Simulation summary

Compound; Symmetry; System; Theory; Result
PbCdSe2 (lead cadmium selenide); R3m, No. 160; -; r2SCAN+rVV10+SOC; "calculated widest band gap in the vicinity of the Fermi level 1.196 eV; calculated energy separation between the highest filled and lowest empty states 1.196 eV"
TiTaSi (titanium tantalum silicide); P4/nmm, No. 129; (101)-oriented surface, 9.6 Å film; DFT-PBEsol; near-Fermi-level density of states (DOS, window half-width ≈ 0.2 eV) 1.000 states/eV per atom
FeZrBr6; C2/m; -; DFT-HSE06; "calculated energy separation between the highest filled and lowest empty states 3.401 eV; maximum atom-resolved spin moment 3.638 Bohr magnetons"
Mn2Cr3WB8; C2; -; DFT-PBEsol; ΔHf -0.41 eV atom⁻¹